DFT results

Task: estimate the r²SCAN result for CdSbS₂Br [C2/m, no. 12].
Answer: density of states effective mass of holes 2.5 m_0, 300 K effective density of valence-band states NV 9.8e+19 per cm³ and E(VB) − E(VB−1) 0.22 eV

Q: What does r2SCAN+rVV10 give for Sb₂Se₃ [P2₁/m, no. 11]?
A: The density of states effective mass of holes is 0.41 m_0, the 300 K effective density of valence-band states NV is 6.5e+18 per cm³ and the E(VB) − E(VB−1) is 0.33 eV.

Task: estimate the r2SCAN+U+rVV10 result for MnVBr₄ [P2/m, no. 10].
Answer: density of states effective mass of holes 5.5 m_0, 300 K effective density of valence-band states NV 3.3e+20 per cm³ and splitting between the top valence band and the next same-spin band 0.01 eV

Task: estimate the r2SCAN+rVV10 result for AgCdCl₆ [P1̄, no. 2].
Answer: density of states effective mass of holes 6.8 m_0, 300 K effective density of valence-band states NV 4.4e+20 per cm³ and splitting between the top valence band and the next same-spin band 0.09 eV

Task: estimate the r2SCAN+rVV10 result for SnO [Pca21].
Answer: density of states effective mass of holes 1.5 m_0, 300 K effective density of valence-band states NV 4.6e+19 per cm³ and E(VB) − E(VB−1) 0.68 eV

Task: estimate the r2SCAN+rVV10 result for kingite (Al₃(PO₄)₂F₃·7H₂O).
Answer: density of states effective mass of holes 15 m_0, 300 K effective density of valence-band states NV 1.4e+21 per cm³ and E(VB) − E(VB−1) 0.04 eV

Task: estimate the r2SCAN+rVV10 result for TlBiSnS₃ [P2₁/m, no. 11].
Answer: density of states effective mass of holes 0.63 m_0, 300 K effective density of valence-band states NV 1.3e+19 per cm³ and E(VB) − E(VB−1) 0.22 eV

Task: estimate the r2SCAN+rVV10 result for Sr(OH)Cl·4H₂O [P1̄, no. 2].
Answer: density of states effective mass of holes 16 m_0, 300 K effective density of valence-band states NV 1.7e+21 per cm³ and E(VB) − E(VB−1) 0.01 eV

Task: estimate the r2SCAN+rVV10 result for C₄H₁₈Cl₆Hg₃N₂O₂S₂ [P1̄, no. 2].
Answer: density of states effective mass of holes 6.4 m_0, 300 K effective density of valence-band states NV 4.1e+20 per cm³ and E(VB) − E(VB−1) 0.01 eV

Q: What does r2SCAN+U+rVV10 give for KMoCl₅ [C2/c, no. 15]?
A: The density of states effective mass of holes is 13 m_0, the 300 K effective density of valence-band states NV is 1.2e+21 per cm³ and the splitting between the top valence band and the next same-spin band is 0.00 eV.

Q: What does r2SCAN+rVV10 give for C₁₂H₁₂BIN₈Pb [P1̄, no. 2]?
A: The density of states effective mass of holes is 6.1 m_0, the 300 K effective density of valence-band states NV is 3.8e+20 per cm³ and the E(VB) − E(VB−1) is 0.00 eV.

Task: estimate the r2SCAN+rVV10 result for TlSeO₂F [P2₁/m, no. 11].
Answer: density of states effective mass of holes 3.2 m_0, 300 K effective density of valence-band states NV 1.4e+20 per cm³ and E(VB) − E(VB−1) 0.00 eV

Task: estimate the r2SCAN+U+rVV10 result for MnHCl₄ [C2/c, no. 15].
Answer: density of states effective mass of holes 8.1 m_0, 300 K effective density of valence-band states NV 5.8e+20 per cm³ and splitting between the top valence band and the next same-spin band 0.05 eV

Q: What does r²SCAN give for BaSn₂IF₅ [Pmma, no. 51]?
A: The density of states effective mass of holes is 1.6 m_0, the 300 K effective density of valence-band states NV is 5.3e+19 per cm³ and the E(VB) − E(VB−1) is 0.27 eV.

Task: estimate the r²SCAN result for TlHP₂O₆ [P1̄, no. 2].
Answer: density of states effective mass of holes 5.0 m_0, 300 K effective density of valence-band states NV 2.8e+20 per cm³ and E(VB) − E(VB−1) 0.01 eV

Task: estimate the r2SCAN+rVV10 result for AgTeBr [P21/m].
Answer: density of states effective mass of holes 0.78 m_0, 300 K effective density of valence-band states NV 1.7e+19 per cm³ and E(VB) − E(VB−1) 1.04 eV